DFT results

With DFT (r2SCAN), we obtain for Ti on the Si sublattice at the (113) twin in C54 TiSi2 (areal solute density 1.4 atoms/nm², lattice parameters ordered a < b < c) a min. Ti-Si interatomic distance, d_min of 2.62 Å, a smallest distance between two Ti atoms of 2.82 Å, a Ti solute Bader net charge of 1.16 e and an additional expansion perpendicular to the boundary plane vs. the clean boundary of 0.06 Å.